DFT results

zinc-blende InP (F-43m), Cd on In's site next to Si on In's site, charge 0, Cs symmetry
functional: PBEsol at r2SCAN's lattice
remark: further local modes may be missing
average Si–P bond length (4 bonds of the defect Si, 64-site supercell, single k-point): 2.319 Å